Calculated properties

B2GP-PLYP-D3(BJ)//ωB97X-D3(BJ) gives the gas-phase dissociative ionization e⁻ + AuMe3(PMe3) → AuMe2(PMe3) + CH3⁺ + 2 e⁻ (remark: not checked against measurements) a thermochemical threshold at 0 K of 12.21 eV.